Calculated properties

GeBi₂Se₄ (R3m), isolated sheet, 1 layer by rev-vdW-DF2 -> ΔH_f -0.27 eV/atom